{"formula": "monoclinic La₄PS₂Ti", "sg": "P2/m", "xc": "PET-OMat-S (machine-learned potential)", "frequency of the lowest Γ-point optical mode (negative values denote imaginary frequencies) [1/cm]": 48.85}